(0001) hcp iron surface, 9.6 Å film
functional: DFT-PBEsol
remark: doubtful
DOS near E_F (about ±0.2 eV): 1.676 states/eV per atom

rock-salt HfN (space group Fm-3m), (001) surface, 15.9 Å film
functional: DFT-PBEsol
DOS near E_F (about ±0.2 eV): 0.324 states/eV per atom

(0001) Au₃Mg₂ surface (space group P-3m1, #164), 11.2 Å film
functional: DFT-PBEsol
remark: doubtful
DOS near E_F (about ±0.2 eV): 0.380 states/eV per atom

EuS (europium(II) sulfide) (space group Fm-3m, #225)
functional: DFT (LDA)
remark: doubtful
DOS near E_F (about ±0.2 eV): 0.836 states/eV per atom
spin polarization near the Fermi level: 80.94 %

Mg₂Zn, film with its surfaces parallel to the (001) planes, about 14 Å thick, with Cd for the outermost Mg
functional: DFT-PBEsol
remark: doubtful
DOS near E_F (about ±0.2 eV): 0.341 states/eV per atom

HfZrTaSe₆ (space group P312, #149), nanosheet, 1 layer
functional: DFT (LDA)
DOS near E_F (about ±0.2 eV): 0.406 states/eV per atom

(100) NbMo surface (space group P2/m, #10), 9.3 Å film
functional: WC
DOS near E_F (about ±0.2 eV): 0.681 states/eV per atom

LiBC5, (010) film, about 12 Å thick ({10-10} on the underlying hexagonal axes), with Ge for the outermost C
functional: DFT-PBE
DOS near E_F (about ±0.2 eV): 0.060 states/eV per atom

(11-20) CaMn₂PAs surface (space group P3m1, #156), 3.7 Å film
functional: DFT (LDA)
DOS near E_F (about ±0.2 eV): 0.682 states/eV per atom
spin polarization near the Fermi level: 3.67 %
maximum local spin moment: 2.607 μ_B

(100) LaIrSi₃ surface (space group I4mm, #107), 6.4 Å film
functional: DFT-PBE
DOS near E_F (about ±0.2 eV): 0.389 states/eV per atom

CaSn (space group Cmcm)
functional: DFT-PBE
DOS near E_F (about ±0.2 eV): 0.503 states/eV per atom

(010) HfWO₄ surface (space group Cmmm, #65), 6.9 Å film
functional: DFT-PBEsol
DOS near E_F (about ±0.2 eV): 0.715 states/eV per atom

(11-20) CdSnPAs surface (space group R3m, #160), 6.4 Å film
functional: DFT-PBEsol
remark: doubtful
DOS near E_F (about ±0.2 eV): 0.226 states/eV per atom

δ′-Ti2N (space group I41/amd), (100) surface, 4.1 Å film
functional: AM05
DOS near E_F (about ±0.2 eV): 0.556 states/eV per atom

Ni₃Al₄ (space group C2/m, #12)
functional: DFT (LDA)
DOS near E_F (about ±0.2 eV): 0.256 states/eV per atom

HfMoN2 (space group P-6m2)
functional: DFT-PBEsol
DOS near E_F (about ±0.2 eV): 0.277 states/eV per atom
Fermi velocity averaged over the Fermi surface: 2.505 10⁵ m/s